First-principles data

| Formula | Space group | Functional | Remark | Energy of mixing from Y4BiTe3 and Y4BiS3 in the Cmmm structure [meV/atom] |
|---|---|---|---|---|
| Y8Bi2Te3S3 | C2/m | optB88-vdW | doubtful: it includes the strain energy of another functional's geometry | 64.71 |